Calculated properties

Calculations on a (100) slab of Rb<sub>2</sub>CdSnTe<sub>4</sub> (rubidium cadmium tin telluride) (I-42m) (4.4 Å film) with PET-OMAD-S (machine-learned potential) yield a surface energy of 0.2 J/m². With r2SCAN, we obtain for a neutral Ru vacancy (11-fold site) in YRu6P4 (P-6m2) (33-atom cell) a mean outward shift of the defect site's first shell of neighbours of -0.046 Å and a largest shift of a host atom of 0.166 Å. Calculations on the (110) surface of BaSrCdPBi (Cmc21) (13.3 Å film) with PBEsol+D3 yield a calculated smallest direct gap of 0.493 eV. Calculations on the Pt-Ni-Al compound Pt<sub>2</sub>Ni<sub>5</sub>Al<sub>7</sub> (P2/m) with HSE06 yield a calculated band gap of 0.0 eV.